Computed values

r2SCAN with spin-orbit coupling run on delafossite silver cobalt oxide in R-3m, #166 finished: signed inversion gap at the r2SCAN level (positive if normal, negative if inverted) = 2.99 eV
r²SCAN run on Au5Ca in P6/mmm, #191 finished: calculated electronic band gap = 0.00 eV [measured: Au5Ca (AuBe5 type, F-43m): band gap = 0 eV (a metal, no gap)]